Simulation summary

Compound & Space group & Functional & Calculated direct band gap [eV] \\
\hline
Cs$_2$AgF$_4$ & Cmce, No. 64 & HSE06 hybrid DFT & 2.88 \\